Crystal & Case & Functional & Result \\
\hline
gaseous SbH2 & name: antimony dihydride & ωB97X-D3(BJ) & Sb–H distance (center to ligand) 1.703 Å; H–Sb–H angle 91 ° \\
gaseous SbH2(tBu)⁺ & doublet, cation of: (tert-butyl)dihydridoantimony & ωB97X-D3(BJ) & Sb–H distance (center to ligand) 1.686 Å; Sb–C distance (center to ligand) 2.212 Å; angle subtended at Sb by C and H 107 °; H–Sb–H angle 100 ° \\
gaseous SbH2(vinyl) & name: dihydrido(vinyl)antimony & ωB97X-D3(BJ) & Sb–H distance (center to ligand) 1.704 Å; Sb–C distance (center to ligand) 2.125 Å; angle subtended at Sb by C and H 95 °; H–Sb–H angle 91 ° \\
gaseous SbH2(SiH3)⁺ & doublet, cation of: dihydrido(silyl)antimony & ωB97X-D3(BJ) & Sb–H distance (center to ligand) 1.672 Å; Sb–Si distance 2.580 Å; H–Sb–H angle 104 °; angle subtended at Sb by H and Si 115 ° \\
gaseous SbH2(SiMe3)⁺ & doublet, cation of: dihydrido(trimethylsilyl)antimony & ωB97X-D3(BJ) & Sb–H distance (center to ligand) 1.680 Å; Sb–Si distance 2.638 Å; H–Sb–H angle 100 °; angle subtended at Sb by H and Si 115 ° \\
gaseous SbH2(SMe)⁻ & doublet, anion of: dihydrido(methanethiolato)antimony & ωB97X-D3(BJ) & Sb–H distance (center to ligand) 1.709 Å; Sb–S distance 2.896 Å; H–Sb–H angle 92 °; angle subtended at Sb by H and S 84 ° \\
gaseous SbH⁻ & doublet, anion of: antimony monohydride & ωB97X-D3(BJ) & Sb–H distance 1.726 Å \\
gaseous SbH2I & name: dihydridoiodoantimony & ωB97X-D3(BJ) & Sb–H distance (center to ligand) 1.701 Å; Sb–I distance 2.677 Å; H–Sb–H angle 91 °; narrowest H–Sb–I angle 94 °; largest H–Sb–I bond angle 95 ° \\
gaseous SbH2Et & - & PBE0-D3(BJ) & Sb-H bond distance, center to ligand 1.712 Å; Sb-C bond distance, center to ligand 2.169 Å; IAO net atomic charge on the central antimony atom 0.40 e; net Bader charge on the Sb center 0.98 e \\
gaseous SbH2(OH) & - & PBE0-D3(BJ) & Sb-H bond distance, center to ligand 1.722 Å; Sb-O bond distance, center to ligand 1.970 Å; IAO net atomic charge on the central antimony atom 0.73 e; net Bader charge on the Sb center 1.33 e \\
gaseous SbHCl & name: chlorohydridoantimony & ωB97X-D3(BJ) & Sb–H distance 1.707 Å; Sb–Cl distance 2.336 Å; angle subtended at Sb by Cl and H 93 ° \\
gaseous SbHF2⁺ & doublet, rearranged, cation of: difluorohydridoantimony & ωB97X-D3(BJ) & Sb–H distance 2.938 Å; shortest Sb–F interatomic distance 1.866 Å \\
gaseous SbH2(iPr) & - & PBE0-D3(BJ) & Sb-H bond distance, center to ligand 1.713 Å; Sb-C bond distance, center to ligand 2.183 Å; IAO net atomic charge on the central antimony atom 0.38 e; net Bader charge on the Sb center 0.96 e \\